First-principles data

Formula  Case  Functional  Remark  ⁶⁷Zn quadrupole coupling constant (C_Q) [MHz]
amorphous InGaZnO4 of low density (4.75 g/cm³)  Zn atom (bonded to 4 O at 1.91 to 2.13 Å), defect-free, quenched sample 2  LAK on r2SCAN geometries  such values missed their lab check; a learned potential made the glass  23.5